First-principles data

* reaction Ni(CH2CHCH2)(Cp)* → Ni(CH2CHCH)(Cp)* + H* on Ni/Si-terminated NiSi(111) precovered with 4.3 I per nm², surface cell area 1.16 nm²: harmonic transition-state theory on RPBE//rev-vdW-DF2 (remark: the layer rearranges into a higher form than its reference, and a lower one may exist; may be too fast, as any rise to the separated fragments isn't counted; the reactant is unbound in this method, so this means little) log10 of the forward rate constant in s⁻¹ (200 °C) 4.2, log10 of the forward rate constant in s⁻¹ (300 °C) 5.9, log10 of the forward rate constant in s⁻¹ (400 °C) 7.1
* reaction Rh(EtCp)(cod)* → Rh(cyclo[CH2CH2CHCHCH2CHCHCH])(EtCp)* + H* on Rh(211) precovered with 7.9 O per nm², 1.78 nm² cell, cod: 1,5-cyclooctadiene: harmonic transition-state theory on optB88-vdW//rev-vdW-DF2 (remark: the same calculation in rev-vdW-DF2 missed its lab check on clean surfaces' barriers; the layer rearranges into a higher form than its reference, and a lower one may exist; may be too fast, as any rise to the separated fragments isn't counted) log10 of the forward rate constant in s⁻¹ (200 °C) -0.1, log10 of the forward rate constant in s⁻¹ (300 °C) 2.0, log10 of the forward rate constant in s⁻¹ (400 °C) 3.5, log10 of the reaction probability per collision from the gas (300 °C, if the layer doesn't block it) -0.8